## Al [Fm-3m], (111) cleavage with V replacing Al atoms at the fracture plane, 1 V per 4 primitive in-plane unit cells (planar density 3.63 × 10¹⁴ cm⁻²), electrically neutral cell, fracture plane between layers initially 2.30 Å apart
r²SCAN+rVV10 on r²SCAN geometries results
remark: the same calculation in r2SCAN missed its lab check
segregation energy per V atom from the bulk to the relaxed fracture surface (negative for an embrittler): 0.37 eV
relative change in relaxed work of separation with respect to the pure crystal: 9.9 %